Computed values

DFT-PBEsol run on monoclinic Al3LaO6 [C2/c, monoclinic], Hf replacing La, 1 in 4 finished: substitutional energy = 3.25 eV
DFT-HSE06 run on tetragonal AgBa2IrN [P4/mmm, tetragonal], P replacing N, 1 in 6 finished: substitutional energy = -0.17 eV
r2SCAN+rVV10 run on monoclinic Pb4S5Sn [C2/m, monoclinic], As replacing S (next to 5 Pb and 1 Sn), 1 in 15 (remark: doubtful: it includes the strain energy of another functional's geometry) finished: substitutional energy = 1.29 eV
DFT (LDA) run on HfNbTi2O8 [Pmm2], P substituting for O (site 8 of 8), 1 in 16 (remark: doubtful: it includes the strain energy of another functional's geometry) finished: substitutional energy = 6.12 eV
DFT-r2SCAN run on tetragonal AlCu4Ga3Sc2 [P-4m2, tetragonal], Zn replacing Cu (site 1 of 3), 1 in 16 finished: substitutional energy = -0.14 eV
DFT-PBEsol run on Ba2LaRuO6 [R-3], Rb substituting for Ba, 1 in 6 (remark: not the ground state) finished: substitutional energy = 3.30 eV
vdW-DF2 run on hexagonal RhRu3 [P6_3/mmc, hexagonal], Mn replacing Ru, 1 in 18 (remark: doubtful: it includes the strain energy of another functional's geometry) finished: substitutional energy = -0.60 eV
DFT-PBEsol run on orthorhombic CuHfS3Tl [Cmcm, orthorhombic], P replacing S (3-fold site), 1 in 18 finished: substitutional energy = 2.01 eV
TPSS run on CrB-type ScSi [Cmcm, orthorhombic], Hf replacing Sc, 1 in 14 (remark: doubtful: it includes the strain energy of another functional's geometry) finished: substitutional energy = 0.11 eV
optB88-vdW run on NbIr [Pmma], Ta substituting for Nb (site 1 of 2), 1 in 12 (remark: doubtful: it includes the strain energy of another functional's geometry) finished: substitutional energy = -0.16 eV
DFT-r2SCAN run on Zr3Co4Ge4 [C2/m], Ni substituting for Co, 1 in 12 finished: substitutional energy = -0.53 eV
DFT (LDA) run on rhombohedral La2O6ScY [R3, rhombohedral], Ba replacing La (site 2 of 2), 1 in 6 (remark: doubtful: it includes the strain energy of another functional's geometry) finished: substitutional energy = 4.11 eV
DFT-HSE06 run on TiPd4Au3 [C2/m], Ni substituting for Au (next to 4 Au and 8 Pd), 1 in 12 (remark: doubtful: it includes the strain energy of another functional's geometry) finished: substitutional energy = 0.92 eV
DFT-HSE06 run on triclinic La6P2Se3Sn [P-1, triclinic], S replacing Se (site 1 of 2), 1 in 9 (remark: doubtful: it includes the strain energy of another functional's geometry) finished: substitutional energy = -0.19 eV
DFT-HSE06 run on Cu2GeS3 [Imm2], Sb substituting for S (next to 3 Cu and 1 Ge), 1 in 15 finished: substitutional energy = 2.36 eV
PBEsol+SOC run on beta-AuTi3 [Pm-3n, cubic], W replacing Au, 1 in 8 finished: substitutional energy = 2.01 eV